Computed values

| compound | system | theory | remark | electrostatic potential step Δφ across the slab (vacuum above minus below) [mV] |
|---|---|---|---|---|
| a parallel bilayer of GeI2 in AbC AbC stacking | sites lettered from the bottom, anions in capitals | rev-vdW-DF2 in Quantum ESPRESSO on VASP's geometries | not checked against measurements | 0.0 |
| parallel bilayer of GaSe-type AlS in AbbA BccB stacking | sites lettered from the bottom, anions in capitals | HSE06-D3(BJ) on r²SCAN+rVV10 geometries | not checked against measurements | 11.4 |
| AbbA BccB-stacked parallel GaSe bilayer | at -2% biaxial strain, sites lettered from the bottom, anions in capitals | HSE06-D3(BJ) on r²SCAN+rVV10 geometries | not checked against measurements | -15.6 |
| antiparallel bilayer of GaSe-type AlS on PtS2 in AbC CbbC stacking | sites lettered from the bottom, anions in capitals, strained to a common lattice | HSE06-D3(BJ) on r²SCAN+rVV10 geometries | not checked against measurements | 35.2 |